{"formula": "zinc-blende Si0.5Ge0.5", "sg": "F-43m", "case": "pair made of a carbon substitutional on silicon and an antimony substitutional on silicon, alloy with ordered site occupancy", "xc": "DFT (r2SCAN)", "remark": "C_Si–Sb_Si(+1) can rearrange into a lower defect; C_Si(0) can rearrange into a lower defect", "binding energy (positive if they attract) (C_Si(0) + Sb_Si(+1) → C_Si–Sb_Si(+1)) [eV]": 0.09}
{"formula": "In2TeSe4", "sg": "I4/m", "case": "(100) surface, outermost layer Se, subsurface Se and In2Te", "xc": "r2SCAN+rVV10", "outer atoms move out from slab middle (Se) [Å]": -0.11}
{"formula": "Cu2CdSiTe2Se2", "sg": "Fmm2", "case": "(111) surface, outermost layer half a plane of Cd, subsurface Te, from the bulk band edges", "xc": "hybrid DFT (HSE06)", "ionization potential [eV]": 4.8}
{"formula": "La2OSe2", "sg": "Pnma", "case": "(001) surface, ending in Se over La, La, O, Se and Se, from the bulk band edges", "xc": "r2SCAN+rVV10", "electron affinity [eV]": 3.9}
{"formula": "hafnium molybdenum carbide Hf3MoC4", "sg": "R-3m", "xc": "DFT (r2SCAN)", "states at Fermi level with spin-orbit coupling [per eV per atom]": 0.22}
{"formula": "CdGeAsP", "sg": "Cc", "case": "indium substitutional on cadmium, in the growth limit that most favours this defect", "xc": "r2SCAN with HSE06 band edges", "remark": "further charges may be stable", "formation energy with Fermi level in mid gap [eV]": 0.22}
{"formula": "ScAg4 intermetallic", "sg": "I4/m", "case": "neutral scandium vacancy, Sc-rich", "xc": "DFT (r2SCAN)", "formation energy [eV]": 2.2}
{"formula": "tetragonal rutile SnO2", "case": "pair made of a fluorine substitutional on oxygen and an interstitial hydrogen atom", "xc": "hybrid DFT (HSE06)", "net spin moment (charge +2) [μB]": 0}
{"formula": "Pb9O4Br10", "sg": "P4/n", "case": "(100) surface, outermost layer Pb, subsurface 2 Br, from the bulk band edges", "xc": "hybrid DFT (HSE06)", "electron affinity [eV]": 2.8}
{"formula": "AgCrHfS4", "sg": "Imma", "case": "(101) surface, ending in half a plane of Cr over Ag", "xc": "DFT (r2SCAN)", "outer atoms move out from slab middle (Cr) [Å]": -0.56}
{"formula": "beta-Ni(OH)2", "case": "(0001) surface, outermost layer H, subsurface O", "xc": "r2SCAN+U+rVV10", "surface energy [J/m²]": 0.3}
{"formula": "half-Heusler HoPdBi", "case": "holmium vacancy, in the growth limit that most favours this defect", "xc": "r2SCAN with HSE06 band edges", "formation energy with Fermi level in mid gap [eV]": 0.86}
{"formula": "silver copper indium sulfide AgCuIn2S4", "sg": "I-42m", "case": "interstitial hydrogen atom, in the growth limit that most favours this defect", "xc": "r2SCAN with HSE06 band edges", "formation energy with Fermi level in mid gap [eV]": 1.20}
{"formula": "TmMn12 intermetallic", "sg": "I-4m2", "case": "Ta at infinite dilution", "xc": "DFT (r2SCAN)", "remark": "it replaces Mn; 4f moments left out", "heat of solution at saturation [eV]": 0.59, "change of volume [Å³ per solute atom]": -1.4, "solute moment [μB]": 0.4}
{"formula": "Sr10Al4Si6O", "sg": "Immm", "case": "(011) surface, outermost layer half a plane of SrO, subsurface Si", "xc": "DFT (r2SCAN)", "surface energy [J/m²]": 0.8}
{"formula": "monoclinic MnSb2S4", "sg": "C2/m", "case": "(100) surface, outermost layer Sb, subsurface 2 S", "xc": "r2SCAN+rVV10", "moment within spheres of topmost atoms (Mn) [μB]": 4.28}
{"formula": "thallium samarium selenide TlSmSe2", "sg": "R-3m", "case": "(0001) surface, outermost layer half a plane of Tl, subsurface Se, from the bulk band edges", "xc": "hybrid DFT (HSE06)", "remark": "4f levels left out", "electron affinity [eV]": 2.2}
{"formula": "niobium selenide Nb2Se9", "sg": "P-1", "case": "interstitial hydrogen atom", "xc": "r2SCAN+rVV10 with HSE06 band edges", "transition level above valence band (0/-1) [eV]": 0.59, "transition level below conduction band (0/-1) [eV]": 0.89}
{"formula": "MnPdTe2", "sg": "R3m", "xc": "r2SCAN+rVV10", "exfoliation energy [meV/Å²]": 26.6, "exfoliation energy [meV/atom]": 98, "layer states at Fermi level [per eV per atom]": 0.53, "layer step in vacuum level [eV]": 0.15, "layer net moment [μB per formula unit]": 3.82}
{"formula": "half-Heusler TiCoAs", "sg": "F-43m", "case": "(100) surface, ending in half a plane of Co over TiAs", "xc": "DFT (r2SCAN)", "surface energy [J/m²]": 2.4}
{"formula": "Sn(IO3)4", "sg": "P-1", "case": "antimony substitutional on tin", "xc": "hybrid DFT (HSE06)", "transition level above valence band (+1/-1) [eV]": 2.94, "transition level below conduction band (+1/-1) [eV]": 1.27}
{"formula": "C3H6N7NaO2", "sg": "C2/c", "case": "(10-1) surface, outermost layer half a plane of Na, subsurface N", "xc": "r2SCAN+rVV10", "surface energy [J/m²]": 0.3}
{"formula": "wurtzite ZnO", "sg": "P63mc", "case": "Ag on Zn's site next to F on O's site", "xc": "DFT (r2SCAN)", "lowest energy found relative to the nearest pair (charge 0, 3.23 Å apart) [eV]": 0.54, "lowest energy found relative to the nearest pair (charge 0, 3.79 Å apart) [eV]": 0.54, "lowest energy found relative to the nearest pair (charge 0, 4.57 Å apart) [eV]": 0.49}
{"formula": "bismuth copper sulfide Bi4Cu4S9", "sg": "Pnma", "case": "fluorine substitutional on sulfur, on the 4c site with fractional coordinates (0.03, 0.25, 0.88)", "xc": "hybrid DFT (HSE06)", "transition level above valence band (+1/-1) [eV]": 1.01, "transition level below conduction band (+1/-1) [eV]": 0.53}